{"compound": "titanium dioxide-II", "method": "r²SCAN", "density ρ [g/cc]": 4.33, "formation energy with respect to competing phases [meV atom⁻¹]": 8, "cohesive energy per atom [eV atom⁻¹]": 6.77, "measured": "density = 4350 kg/m³ (α-PbO2 type, orthorhombic, theoretical (X-ray) density); TiO2 (phase not stated): cohesive energy = 435 kcal/mol"}
{"compound": "Fe6CuAlC", "space_group": "F-43m", "method": "r²SCAN", "net magnetic moment μ [μ_B/atom]": 1.64}
{"compound": "NaNd3SiS7", "space_group": "P63", "system": "(30-31) facet", "method": "r²SCAN", "surface energy γ [J/m²]": 0.79}
{"compound": "Tm3Bi13O24", "space_group": "R3", "method": "r²SCAN", "density ρ [g/cc]": 8.77, "formation energy with respect to competing phases [meV atom⁻¹]": 13}
{"compound": "Sc2Mg7Sn", "space_group": "P4/mmm", "method": "r²SCAN", "calculated band gap [eV]": 0.00}
{"compound": "CaLa2ZrO6", "space_group": "P21/c", "method": "r²SCAN", "density ρ [g/cc]": 5.75, "formation energy with respect to competing phases [meV atom⁻¹]": -1, "cohesive energy per atom [eV atom⁻¹]": 6.92}
{"compound": "La4Ga2AsN5", "space_group": "C2/c", "method": "HSE", "calculated band gap [eV]": 1.49}
{"compound": "Sb4As2Se3", "space_group": "C2/m", "method": "r2SCAN+rVV10", "density ρ [g/cc]": 5.83, "formation energy with respect to competing phases [meV atom⁻¹]": 76, "cohesive energy per atom [eV atom⁻¹]": 2.91}
{"compound": "ZnNiSnO4", "space_group": "Imma", "method": "r2SCAN+U", "net magnetic moment μ [μ_B/atom]": 0.00}
{"compound": "NaCuBeSnS4", "space_group": "I-4", "method": "r2SCANh", "atomic volume [Å^3/atom]": 20.5}
{"compound": "zinc hydroxyfluoride", "space_group": "P212121", "method": "HSE", "net magnetic moment μ [μ_B/atom]": 0.00}
{"compound": "LaYB2O6", "space_group": "P-1", "system": "(11-1) facet", "method": "r²SCAN", "surface energy γ [J/m²]": 1.05}